* amorphous InGaZnO4 (a-InGaZnO4), O atom (bonded to 2 In and 1 Zn; 2.91 Å from the defect) at an O vacancy holding two H (charge +2; as one H on metal and a hydroxyl; the missing O was bonded to 1 Ga and 3 Zn; nearest metals Zn at 1.8 Å, Zn at 1.9 Å, Zn at 2.7 Å, Ga at 3.1 Å and In at 3.4 Å): r2SCAN (remark: not checked against measurements; a learned potential made the glass; without the cell's charged background, about 0.2 eV higher per unit of positive charge; with the core hole its sign may differ) initial-state O 1s core-level shift (CLS) from the mean O binding energy in the defect-free film -0.34 eV, defect-induced initial-state shift in the O 1s binding energy of the same atom 0.01 eV
* gas-phase elimination of an atomic chlorine anion from ZrCl4(PH3)⁻ to leave ZrCl3(PH3): ωB97M-V//ωB97X-D3(BJ) (remark: not checked against measurements) dissociation energy D_0 2.69 eV